First-principles data

We ran DFT-PBE on intermetallic Ni3Sn (space group #59) (remark: doubtful) and found that its electronic DOS in a window of about ±0.2 eV centered on the Fermi energy is 0.680 states/eV per atom. When B2 HfRu is calculated with DFT-PBEsol, the electronic DOS in a window of about ±0.2 eV centered on the Fermi energy is 0.215 states/eV per atom, the average Fermi velocity is 6.688 10⁵ m/s, the orientationally averaged unscreened plasma frequency is 4.478 eV and the orientation-averaged ρλ product is 20.20 10⁻¹⁶ Ω m².